Calculated properties

We ran scalar-relativistic MP2 on the isolated neutral Sc–Fe diatomic system (lowest-energy state found, with respect to the isolated atoms) (remark: not checked against measurements) and found that its interaction potential at an internuclear distance of 0.25 Å is 6325.7 eV, its interaction potential at an internuclear distance of 0.3 Å is 4055.9 eV, its interaction potential at an internuclear distance of 0.35 Å is 2714.9 eV, its interaction potential at an internuclear distance of 0.4 Å is 1898.7 eV, its interaction potential at an internuclear distance of 0.45 Å is 1381.6 eV and its interaction potential at an internuclear distance of 0.5 Å is 1024.4 eV.
We ran scalar-relativistic CCSD(T) on the isolated neutral Co–Ge diatomic system (lowest-energy state found, with respect to the isolated atoms) (remark: not checked against measurements; less sure, as one determinant describes the pair poorly) and found that its interaction potential at an internuclear distance of 1 Å is 96.65 eV, its interaction potential at an internuclear distance of 1.8 Å is -0.442 eV and its interaction potential at an internuclear distance of 2 Å is -1.684 eV.
We ran scalar-relativistic PBE0 on the isolated neutral As–Ba diatomic system (lowest-energy state found, with respect to the isolated atoms) (remark: not checked against measurements) and found that its interaction potential at an internuclear distance of 0.3 Å is 10703.5 eV, its interaction potential at an internuclear distance of 0.35 Å is 7274.4 eV, its interaction potential at an internuclear distance of 0.4 Å is 5031.3 eV, its interaction potential at an internuclear distance of 0.45 Å is 3543.2 eV, its interaction potential at an internuclear distance of 0.5 Å is 2583.7 eV and its interaction potential at an internuclear distance of 0.6 Å is 1473.7 eV.
When the isolated neutral Si–Sb diatomic system (lowest-energy state found, with respect to the isolated atoms) is calculated with scalar-relativistic r2SCAN (remark: not checked against measurements), the interaction potential at an internuclear distance of 0.7 Å is 484.0 eV, the interaction potential at an internuclear distance of 0.8 Å is 294.2 eV, the interaction potential at an internuclear distance of 0.9 Å is 182.1 eV, the interaction potential at an internuclear distance of 1 Å is 116.4 eV, the interaction potential at an internuclear distance of 1.1 Å is 76.58 eV and the interaction potential at an internuclear distance of 1.2 Å is 51.22 eV.
We ran scalar-relativistic MP2 on an isolated system of two neutral sodium atoms (lowest-energy state found, with respect to the isolated atoms) (remark: not checked against measurements) and found that its interaction potential at an internuclear distance of 0.35 Å is 848.0 eV, its interaction potential at an internuclear distance of 0.4 Å is 599.3 eV, its interaction potential at an internuclear distance of 0.45 Å is 436.5 eV, its interaction potential at an internuclear distance of 0.5 Å is 327.7 eV, its interaction potential at an internuclear distance of 0.6 Å is 203.1 eV and its interaction potential at an internuclear distance of 0.7 Å is 142.3 eV.
We ran scalar-relativistic PBE0 on the isolated neutral K–Sn diatomic system (lowest-energy state found, with respect to the isolated atoms) (remark: not checked against measurements) and found that its interaction potential at an internuclear distance of 1.2 Å is 75.08 eV, its interaction potential at an internuclear distance of 1.3 Å is 52.08 eV, its interaction potential at an internuclear distance of 1.4 Å is 36.13 eV, its interaction potential at an internuclear distance of 1.5 Å is 25.13 eV, its interaction potential at an internuclear distance of 1.6 Å is 17.57 eV and its interaction potential at an internuclear distance of 1.8 Å is 8.747 eV.
We ran scalar-relativistic MP2 on the isolated neutral Ne–Sc diatomic system (lowest-energy state found, with respect to the isolated atoms) (remark: not checked against measurements) and found that its interaction potential at an internuclear distance of 2.6 Å is 0.258 eV, its interaction potential at an internuclear distance of 2.8 Å is 0.177 eV, its interaction potential at an internuclear distance of 3 Å is 0.118 eV and its interaction potential at an internuclear distance of 3.25 Å is 0.067 eV.
We ran scalar-relativistic MP2 on an isolated system of two neutral osmium atoms (lowest-energy state found, with respect to the isolated atoms) (remark: not checked against measurements; lacks spin-orbit coupling, which matters here) and found that its interaction potential at an internuclear distance of 1.1 Å is 175.2 eV, its interaction potential at an internuclear distance of 1.2 Å is 104.3 eV, its interaction potential at an internuclear distance of 1.3 Å is 60.55 eV and its interaction potential at an internuclear distance of 1.4 Å is 33.48 eV.
We ran scalar-relativistic ωB97M-V on the isolated neutral Tc–Te diatomic system (lowest-energy state found, with respect to the isolated atoms) (remark: not checked against measurements) and found that its interaction potential at an internuclear distance of 0.8 Å is 629.4 eV, its interaction potential at an internuclear distance of 0.9 Å is 397.4 eV, its interaction potential at an internuclear distance of 1 Å is 258.9 eV, its interaction potential at an internuclear distance of 1.1 Å is 170.8 eV, its interaction potential at an internuclear distance of 1.2 Å is 113.0 eV and its interaction potential at an internuclear distance of 1.3 Å is 74.94 eV.
When the isolated neutral Al–Ru diatomic system (lowest-energy state found, with respect to the isolated atoms) is calculated with scalar-relativistic r2SCAN (remark: not checked against measurements), the interaction potential at an internuclear distance of 1.1 Å is 59.07 eV, the interaction potential at an internuclear distance of 1.2 Å is 36.76 eV, the interaction potential at an internuclear distance of 1.3 Å is 22.78 eV, the interaction potential at an internuclear distance of 1.4 Å is 13.49 eV, the interaction potential at an internuclear distance of 1.5 Å is 7.444 eV and the interaction potential at an internuclear distance of 1.6 Å is 3.554 eV.
We ran scalar-relativistic MP2 on the isolated neutral Li–Sr diatomic system (lowest-energy state found, with respect to the isolated atoms) (remark: not checked against measurements) and found that its interaction potential at an internuclear distance of 0.35 Å is 734.7 eV, its interaction potential at an internuclear distance of 0.4 Å is 538.6 eV, its interaction potential at an internuclear distance of 0.45 Å is 398.7 eV, its interaction potential at an internuclear distance of 0.5 Å is 299.2 eV, its interaction potential at an internuclear distance of 0.6 Å is 177.8 eV and its interaction potential at an internuclear distance of 0.7 Å is 113.5 eV.
When the isolated neutral Cr–Pt diatomic system (lowest-energy state found, with respect to the isolated atoms) is calculated with scalar-relativistic ωB97M-V (remark: not checked against measurements), the interaction potential at an internuclear distance of 0.7 Å is 717.7 eV, the interaction potential at an internuclear distance of 0.8 Å is 408.8 eV and the interaction potential at an internuclear distance of 0.9 Å is 240.7 eV.
We ran scalar-relativistic LDA on the isolated neutral Li–Si diatomic system (lowest-energy state found, with respect to the isolated atoms) (remark: not checked against measurements) and found that its interaction potential at an internuclear distance of 0.05 Å is 8691.0 eV, its interaction potential at an internuclear distance of 0.07 Å is 5571.7 eV, its interaction potential at an internuclear distance of 0.1 Å is 3337.5 eV, its interaction potential at an internuclear distance of 0.125 Å is 2351.6 eV, its interaction potential at an internuclear distance of 0.15 Å is 1734.1 eV and its interaction potential at an internuclear distance of 0.2 Å is 1042.7 eV.
We ran scalar-relativistic ωB97M-V on the isolated neutral K–Ru diatomic system (lowest-energy state found, with respect to the isolated atoms) (remark: not checked against measurements) and found that its interaction potential at an internuclear distance of 0.6 Å is 856.8 eV, its interaction potential at an internuclear distance of 0.7 Å is 515.6 eV, its interaction potential at an internuclear distance of 0.8 Å is 305.5 eV, its interaction potential at an internuclear distance of 0.9 Å is 183.4 eV, its interaction potential at an internuclear distance of 1 Å is 113.8 eV and its interaction potential at an internuclear distance of 1.1 Å is 72.88 eV.
When an isolated pair of neutral Na and Ta atoms (lowest electronic state found, relative to the separate atoms) is calculated with scalar-relativistic PBE0 (remark: not checked against measurements), the interaction potential at an internuclear distance of 0.6 Å is 634.2 eV, the interaction potential at an internuclear distance of 0.7 Å is 361.9 eV and the interaction potential at an internuclear distance of 0.8 Å is 219.4 eV.
We ran scalar-relativistic ωB97M-V on the isolated neutral Ga–Kr diatomic system (lowest-energy state found, with respect to the isolated atoms) (remark: not checked against measurements) and found that its interaction potential at an internuclear distance of 0.25 Å is 11294.9 eV, its interaction potential at an internuclear distance of 0.3 Å is 7327.8 eV, its interaction potential at an internuclear distance of 0.35 Å is 4878.1 eV, its interaction potential at an internuclear distance of 0.4 Å is 3409.0 eV, its interaction potential at an internuclear distance of 0.45 Å is 2441.8 eV and its interaction potential at an internuclear distance of 0.5 Å is 1779.9 eV.